Calculated properties

Task: estimate the PBEsol + transition-state theory with r²SCAN vibrations result for an Al-site vacancy in zirconium trialuminide [I4/mmm, tetragonal] (ZrAl3 prototype, tI16) (remark: the same calculation in r2SCAN missed its lab check on diffusion in compounds).
Answer: log10 D_defect (cm²/s) at 300 °C, in-plane (⊥ c) -10.3

Q: What does r²SCAN + transition-state theory with r²SCAN vibrations give for the Ti adatom on TiSi₂(021) (C49 structure, Si-terminated) (ideal truncation of the bulk crystal) (remark: this method missed its lab check on pure metals' adatoms; a lower path may exist; uses lower magnetic states in which it wasn't relaxed; another, rearranged cut of this plane is lower; this ideal face wouldn't be stable in equilibrium)?
A: The log10 of the defect diffusion coefficient in cm²/s at 300 °C perpendicular to [100] is -16.2, the log10(δD_s / cm³ s⁻¹) at 100 °C across [100], stoichiometric crystal is -51.4, the log10(δD_s / cm³ s⁻¹) at 300 °C across [100], stoichiometric crystal is -36.6 and the log10(δD_s / cm³ s⁻¹) at 400 °C across [100], stoichiometric crystal is -32.5.

Q: What does PBEsol + transition-state theory with r²SCAN vibrations give for a single Ca adatom on the Ca-terminated (100) surface of C15-Al₂Ca (lowest-energy termination, no surface reconstruction) (remark: the same calculation in r2SCAN missed its lab check on pure metals' adatoms; this ideal face wouldn't be stable in equilibrium)?
A: The log10 defect diff. coeff. (cm²/s) at 300 °C (faster of two orthogonal in-plane axes) is -5.9, the log10 of the surface mass-transfer diffusivity δD in cm³/s at 100 °C along the faster-diffusing of two orthogonal surface axes of a stoichiometric crystal is -23.0, the log10 of the surface mass-transfer diffusivity δD in cm³/s at 300 °C along the faster-diffusing of two orthogonal surface axes of a stoichiometric crystal is -18.0 and the log10 of the surface mass-transfer diffusivity δD in cm³/s at 400 °C along the faster-diffusing of two orthogonal surface axes of a stoichiometric crystal is -16.7.

Q: What does PBEsol + transition-state theory with r²SCAN vibrations give for Ti_Al–V_Al defect complex in Al₂Ti [Cmmm, orthorhombic] (in the setting with a < b) (remark: the same calculation in r2SCAN missed its lab check on diffusion in compounds)?
A: The log10 of the defect diffusion coefficient along the a axis in cm²/s at 300 °C is -13.1.

Task: estimate the PBEsol + transition-state theory with r²SCAN vibrations result for the Si adatom on Si-terminated C40 TaSi2(10-11) (top atoms shifted to the lowest form found in the cut's own cell) (remark: the same calculation in r2SCAN missed its lab check on pure metals' adatoms).
Answer: log10 of the defect diffusion coefficient in cm²/s at 300 °C perpendicular to [010] -8.3

Q: What does r²SCAN + transition-state theory with r²SCAN vibrations give for adsorbed atomic Pt on the Si-terminated surface of (110)-oriented I4/mmm Pt₂Si (lowest-energy termination, no surface reconstruction) (remark: this method missed its lab check on pure metals' adatoms; the barrier is too low for transition-state theory)?
A: The log10 of the defect diffusion coefficient along [-110] in cm²/s at 300 °C is -4.1, the log10 of the surface-layer thickness–diffusivity product for mass transport (δD, cm^3 s^-1), 100 °C, along [-110], at exact stoichiometry is -20.9, the log10 of the surface-layer thickness–diffusivity product for mass transport (δD, cm^3 s^-1), 300 °C, along [-110], at exact stoichiometry is -17.4 and the log10 of the surface-layer thickness–diffusivity product for mass transport (δD, cm^3 s^-1), 400 °C, along [-110], at exact stoichiometry is -16.4.

Task: estimate the r²SCAN + transition-state theory with r²SCAN vibrations result for Ru(ads) on the CsCl-type RuSi(210) surface (Si termination) (lowest-energy termination, no surface reconstruction) (remark: this method missed its lab check on pure metals' adatoms; uses lower magnetic states in which it wasn't relaxed; this ideal face wouldn't be stable in equilibrium).
Answer: log10 of the defect diffusion coefficient along [001] in cm²/s at 300 °C -13.7, log10 of the surface-layer thickness–diffusivity product for mass transport (δD, cm^3 s^-1), 100 °C, along [001], at exact stoichiometry -41.7, log10 of the surface-layer thickness–diffusivity product for mass transport (δD, cm^3 s^-1), 300 °C, along [001], at exact stoichiometry -30.4 and log10 of the surface-layer thickness–diffusivity product for mass transport (δD, cm^3 s^-1), 400 °C, along [001], at exact stoichiometry -27.3

Q: What does r²SCAN + transition-state theory with r²SCAN vibrations give for Rh_Si–V_Si defect complex in rhodium monosilicide [Pnma, orthorhombic] (remark: this method missed its lab check on diffusion in compounds; a lower path may exist)?
A: The log10 of the defect diffusion coefficient along the a axis in cm²/s at 300 °C is -15.4.

Task: estimate the r²SCAN + transition-state theory with r²SCAN vibrations result for an Al-site vacancy in AlCu [C2/m, monoclinic] (unit cell angle β = 125°) (remark: this method missed its lab check on diffusion in compounds; its lowest form is Cu vacancy plus Cu on Al's site).
Answer: log10 of the defect diffusion coefficient along the a axis in cm²/s at 300 °C -11.1

Q: What does PBEsol + transition-state theory with r²SCAN vibrations give for the Si adatom on Mo/Si-terminated A15 Mo3Si(211) (lowest-energy termination, no surface reconstruction) (remark: the same calculation in r2SCAN missed its lab check on pure metals' adatoms; this ideal face wouldn't be stable in equilibrium)?
A: The log10 of the defect diffusion coefficient in cm²/s at 300 °C perpendicular to [01-1] is -10.5.

Q: What does RPBE + transition-state theory with r²SCAN vibrations give for a vacancy on the Si sublattice at the Y-terminated (010) surface of CrB-type YSi (lowest-energy termination, no surface reconstruction) (remark: the same calculation in r2SCAN missed its lab check on pure metals' adatoms; uses lower magnetic states in which it wasn't relaxed; this ideal face wouldn't be stable in equilibrium)?
A: The log10 of the defect diffusion coefficient in cm²/s at 300 °C perpendicular to [001] is -26.4, the log10(δD_s / cm³ s⁻¹) at 100 °C across [001], stoichiometric crystal is -68.2, the log10(δD_s / cm³ s⁻¹) at 300 °C across [001], stoichiometric crystal is -47.3 and the log10(δD_s / cm³ s⁻¹) at 400 °C across [001], stoichiometric crystal is -41.5.

Task: estimate the PBEsol + transition-state theory with r²SCAN vibrations result for Zr–Al vacancy pair in Al₃Zr₄ [P6/mmm, hexagonal] (remark: the same calculation in r2SCAN missed its lab check on diffusion in compounds).
Answer: log10 D_defect (cm²/s) at 300 °C, in-plane (⊥ c) -14.3

Task: estimate the RPBE + transition-state theory with r²SCAN vibrations result for Al_Pd–V_Pd defect complex in Al₃Pd₂ [P-3m1, trigonal] (remark: the same calculation in r2SCAN missed its lab check on diffusion in compounds; a lower path may exist).
Answer: log10 Dd ∥ c (defect diffusivity in cm²/s, T = 300 °C) -21.0

Task: estimate the r²SCAN + transition-state theory with r²SCAN vibrations result for a surface Pd vacancy on Pd/Si-terminated Pd₂Si(11-21) (Fe₂P structure) (lowest-energy displacement pattern found for the top atoms in the termination's own unit cell) (remark: this method missed its lab check on pure metals' adatoms; the vibrations may not be converged with the k-points; the crystal distorts easily, so it may depend on the cell; may be far off, as the crystal is nearly unstable; the path runs obliquely to this direction).
Answer: log10 of the defect diffusion coefficient in cm²/s at 300 °C perpendicular to [11-2] -11.4, log10(δD_s / cm³ s⁻¹) at 100 °C across [11-2], stoichiometric crystal -32.5, log10(δD_s / cm³ s⁻¹) at 300 °C across [11-2], stoichiometric crystal -24.7 and log10(δD_s / cm³ s⁻¹) at 400 °C across [11-2], stoichiometric crystal -22.5

Q: What does r²SCAN + transition-state theory with r²SCAN vibrations give for Hf on Al's site paired with one Al vacancy in HfAl [Cmcm] (remark: this method missed its lab check on diffusion in compounds; a lower path may exist; uses lower magnetic states in which it wasn't relaxed)?
A: The log₁₀ of the defect's own diffusivity parallel to b (cm²/s, not multiplied by defect concentration) at 300 °C is -22.7.

Task: estimate the RPBE + transition-state theory with r²SCAN vibrations result for a Si-site vacancy in zirconium disilicide [Cmcm, orthorhombic] (remark: the same calculation in r2SCAN missed its lab check on diffusion in compounds).
Answer: log₁₀ of the defect's own diffusivity parallel to b (cm²/s, not multiplied by defect concentration) at 300 °C -14.1